DFT results

Crystal & Space group & Theory & Electron effective mass [m₀] \\
\hline
cubic HgMg3Se4 & No. 215 & PBEsol & 0.13 \\
tetragonal AlGa2PAs2 & No. 119 & PBEsol & 0.08 \\